Calculated properties

r2SCAN+rVV10 with HSE06 band edges gives a lithium-on-cadmium substitution (Li_Cd) in Cs2CdSn3Se8 in P2_12_12_1 (remark: further charges may be stable) a zero phonon line (electron capture at charge 0) of 1.19 eV, a relaxation energy (electron capture at charge 0) of 0.81 eV, a mean phonon energy (electron capture at charge 0) of 16 meV, a lower bound on the Huang Rhys factor (electron capture at charge 0) of 49.9 and a classical barrier to nonradiative capture (electron capture at charge 0) of 0.05 eV.
PBE0 gives a magnesium-on-aluminum substitution complexed with a lanthanum-on-aluminum substitution (Mg_Al–La_Al) in corundum (Al2O3) a transition level above valence band (0/-1) of 1.87 eV.